* TiO2:La,P (rutile, 1 La_Ti + 1 P_Ti in 16 f.u.), lowest-energy ordering found, stress-free lattice, symmetry P1, ideal rutile axes chosen so that a ≤ b, single domain, mechanically clamped response at 0 K: r²SCAN+rVV10 with PBEsol's Born charges and ε∞ (remark: this method missed its lab check; the rutile cell is partly reconstructed; the rutile cell can't hold a distortion that may lower it; the cell is polar, so this may be a frozen ferroelectric's response; undoped rutile TiO2 comes out much too soft) orientationally averaged static dielectric constant 79.7, a-axis static dielectric constant 66.0, static dielectric constant along b 74.2, c-axis static κ 98.8